Crystal & Space group & Method & B0 [GPa] \\
\hline
rhombohedral Ti13Ir8Sn3O3 & R-3m, #166 & r2SCAN meta-GGA & 194 \\
triclinic copper selenate & P-1, #2 & r2SCAN+U+rVV10 & 45 \\
LaNiRu & Imma & r2SCAN meta-GGA & 128 \\
monoclinic LaYbTiN3 & C2/c, #15 & r2SCAN meta-GGA & 110 \\
cubic Hf4C3O & Pm-3m, #221 & DFT (PBEsol) & 252 \\
trigonal CaGaAlSiN4 & P31, #144 & r2SCAN meta-GGA & 178 \\
trigonal Ta2AuN & P-3m1, #164 & r2SCAN meta-GGA & 225 \\
orthorhombic Sc2Zr3MoN6 & Cmmm, #65 & DFT (PBEsol) & 262 \\